According to PBEsol + Boltzmann transport with a constant mean free path, BaCu4As2 in R-3m (r2SCAN structure) (remark: the same calculation in r2SCAN missed its lab check) has an apparent carrier density from the size of the mean Hall coefficient at 295 K of 2.95 ×10²² cm⁻³ and a Hall mobility at 295 K per nm of mean free path of 0.841 cm²/(V s).
According to r2SCAN+SOC + Boltzmann transport with a constant mean free path, tetragonal GaIr5Mg2B2 in #127 (r2SCAN-relaxed structure) (remark: the same calculation in r2SCAN missed its lab check) has an apparent carrier density from the size of the mean Hall coefficient at 295 K of 2.09 ×10²² cm⁻³ and a Hall mobility at 295 K per nm of mean free path of 1.53 cm²/(V s).
At the LAK + Boltzmann transport with a constant mean free path level, trigonal Nb2C in #164 (r2SCAN-relaxed structure) (remark: the same calculation in r2SCAN missed its lab check; the lattice has imaginary phonons at 295 K in one or more functionals) shows an apparent carrier density from the size of the mean Hall coefficient at 295 K of 0.372 ×10²² cm⁻³ and a Hall mobility at 295 K per nm of mean free path of 6.97 cm²/(V s).
At the HSE06 + Boltzmann transport with a constant mean free path level, AlB2-type ZrB2 (r2SCAN-relaxed structure) (remark: the same calculation in r2SCAN missed its lab check) shows an apparent carrier density from the size of the mean Hall coefficient at 295 K of 0.391 ×10²² cm⁻³ and a Hall mobility at 295 K per nm of mean free path of 7.08 cm²/(V s).